Computed values

Ga5N2PSbAs (Cm) by PBEsol → mean distance from the Ga site to its first shell of neighbours 2.158 Å
Ga2Cu2SO3 (Cm) by r2SCAN → mean distance from the Ga site to its first shell of neighbours 2.026 Å